[r2SCAN+rVV10] HNMe2 adsorbed on hydroxylated MgO(111), with 13.1 bridging OH per nm², coverage 1.09 per nm², intact: deformation energy of the surface = 0.07 eV, deformation energy of the adsorbate = 0.00 eV, interaction energy of the deformed adsorbate and surface = -0.54 eV, nonlocal dispersion term of the adsorption energy = -0.22 eV